formula & space group & system & method & remark & result \\
\hline
AlO₃Sc & R32 & R32 order with 88% unlike pairs & PBE & doubtful: it includes the strain energy of another functional's geometry & energy per atom referenced to the R32-ordered phase with 75% unlike pairs 8.659 meV atom⁻¹ \\
ordered Zn₃Ga₀.₅Al₁.₅O₆ & Cm & +2% uniaxial strain along [001], other dimensions held & PBE0 & - & calculated minimum direct band gap 3.856 eV \\
AgAu₂Sn & Amm2 & - & r2SCAN & - & ΔEf -0.02 eV/atom \\
rock-salt InN & - & +2.4% biaxial strain in the (001) plane, other dimensions held & MACE-MPA-0 (machine-learned potential) & - & strain energy per atom 16.17 meV atom⁻¹; average in-plane normal stress (+ tensile, − compressive) 7.735 GPa \\
O₆Pb₂SnTi & P4/mmm & - & PBEsol & without LO-TO splitting & highest phonon wavenumber at q = 0 (without LO–TO splitting) 745 cm^-1 \\
BInN₂ & P3m1 & - & PBEsol & - & effective mass of electrons 0.16 m_0 \\
ordered GaSe₀.₇₅S₀.₂₅ & R3m & -1.6% biaxial strain in the (0001) plane & BLYP+D3(BJ) & - & strain energy per atom 4.144 meV atom⁻¹; average in-plane normal stress (+ tensile, − compressive) -1.962 GPa \\
NbSi₂W & R3̄m & - & revTPSS & - & density of states within about 0.2 eV of the Fermi energy 0.746 states/eV per atom; mean magnitude of the group velocity on the Fermi surface 4.744 10⁵ m/s \\
Mn2FeTe3 & R32 & - & PET-OMat-S (machine-learned potential) & - & average volume per atom 21.6 A^3/atom \\
GaH₄Rb & I4̄m2 & +4.5% shear strain between [001] and [110] & HSE06@PBE & - & calculated bandgap 4.95 eV \\
Zn2SSe & P3m1 & - & vdW-DF-C09 & - & calculated minimum direct band gap 1.674 eV \\
Cl₆K₅Rb & C2/m & +0.75% biaxial strain in the (100) plane & PBEsol & - & largest Cl–ligand distance in the first coordination shell 3.222 Å; lattice strain perpendicular to the (100) planes -0.808 % \\